## C₁₈H₄N₂O₄ (P2₁/c, No. 14)
r2SCAN+rVV10 shifted to the HSE06 gap results
calculated blueshift of the absorption onset from the bandgap: 0.11 eV
optical absorption edge at 10 μm⁻¹ (direct transitions only): 3.06 eV
direct contribution to the absorption coefficient at 589 nm: 0.00 per μm
photovoltaic efficiency limit of a 0.5 μm film from direct optical transitions: 11.6 %

## Na₃Ni(AsO₄)(CO₃) (P2₁/m, No. 11)
r2SCAN+U results
splitting between the top valence band and the next same-spin band: 0.02 eV

## RhIr₂Al₈ (Immm, No. 71)
r²SCAN results
DOS at E_F with SOC: 0.21 per eV per atom
E_coh with spin-orbit coupling: 4.94 eV atom⁻¹

## Zr₃PS₃ (I4₁32, No. 214)
r²SCAN results
incompressibility: 86 GPa

## C16H26Cl4N2O8Pt (P-1)
r2SCAN+rVV10 results
valence-band separation E_v1 − E_v2: 0.04 eV

## Pt₃Si (P4/mbm, No. 127)
r²SCAN results
remark: metallic, and in good metals electrons carry most of the heat
bulk-to-shear modulus ratio: 3.14
longitudinal wave speed c_L: 4.43 km/s
v_t: 2.09 km/s
Debye-averaged speed of sound: 2.36 km/s
Debye temperature θ_D: 286 K
minimum lattice contribution to the thermal conductivity: 0.80 W/(m K)

## OsSe₂Br₁₂ (C2/m, No. 12)
r2SCAN+rVV10 results
average Bader charge of Os: 1.13 e
average Bader charge of Se: 0.84 e
average Bader charge of Br: -0.23 e

## CaMg4Ag5 (P4/mmm)
r²SCAN results
reflectance at 450 nm: 79 %
reflectance at 550 nm: 79 %
reflectance at 633 nm: 76 %
reflectance at 650 nm: 77 %